Calculated properties

formula & system & functional & remark & E_ads of the reactant prior to reaction (more negative = stronger binding) [eV] & reaction energy from the separated reactants to the product [eV] \\
\hline
Si(100)-(2×1), with one Cl on each dimer atom & etch step H(g) → H (on its neighbour Si), with the surface's Si-Si parted (the first reaction of H• near the Si-Si back bond of (*Si)2(*SiCl)SiCl), 1.18 nm² cell & RPBE//r2SCAN+rVV10 & not checked against measurements & 0.08 & -0.79 \\